Simulation summary

| Compound | System | Method | Remark | Result |
|---|---|---|---|---|
| wurtzite-type Zn₀.₆₇Mg₀.₃₃O with strontium substituted on 4.17% of the cation sites | zero stress, one Zn₃₀Mg₁₆Sr₂O₄₈ special quasirandom structure (SQS) | DFT-LDA | not checked against measurements | a 3.237 Å; lattice constant c 5.132 Å |
| oxidation of the Si–Si bond in the silicon cluster model SiH(OH)₂–SiH₃ by aqueous peracetic acid | reactants plus 3 explicit H2O, etchant conc. 1 M, multistep oxidative route | ωB97M-V/SMD//B3LYP-D4 | this method missed its lab check | ΔG(separated reactants → reactant complex) at 25 °C 17.2 kJ/mol; relative Gibbs energy of the intermediate adduct (25 °C, separated reactants taken as zero) 71.4 kJ/mol; Gibbs free energy of TS2 (Si–O formation, Si–Si and O–O cleavage, H transfer) relative to the separated reactants at 25 °C 71.9 kJ/mol; ΔG(separated reactants → product complex) at 25 °C -543.6 kJ/mol |
| CCHCHCHC(ads) on the mixed Mo–Si termination of tetragonal MoSi₂(110) | - | rev-vdW-DF2 | this method missed its lab check | formation energy referenced to gas-phase CH₄ and H₂ 5.17 eV |
| single Ag atom on freestanding 1H-MoS₂ monolayer with two adjacent S column vacancies (four S atoms missing) | - | rev-vdW-DF2 on r2SCAN+rVV10 geometries | the same calculation in r2SCAN+rVV10 missed its lab check; a lower state that displaces an atom of the sheet isn't counted | adsorption energy at the most stable site, relative to the isolated atom (positive = bound) 2.49 eV; energy of the most strongly bound site measured from the adatom state on the pristine sheet -1.78 eV |